PBEsol gives tetragonal TlInSe2 a formation enthalpy of -0.5 eV/atom.
r2SCAN gives Na5AuAs2 (R-3m) a formation enthalpy of -0.6 eV/atom.
r2SCAN+rVV10 gives CsMn4PSe3 (Amm2) a formation enthalpy of -0.9 eV/atom.
r2SCAN+U predicts that Cs2NiO2(O2) (C2/c) has a formation enthalpy of -1.1 eV/atom.
r2SCAN gives Na2PrMn2As3 (I4/mmm, tetragonal) a formation enthalpy of -0.9 eV/atom.
r2SCAN+rVV10 predicts that rutile SnO2 (P42/mnm, tetragonal) has a formation enthalpy of -2.0 eV/atom. As measured, SnO2 (P42/mnm) has a formation enthalpy of -580.7 kJ/mol (tetragonal, 298 K).
r2SCAN predicts that Y2Fe9Al8 (R-3m, rhombohedral) has a formation enthalpy of -0.3 eV/atom.
r2SCAN+U gives MnClF2 (P4/mbm, tetragonal) a formation enthalpy of -2.2 eV/atom.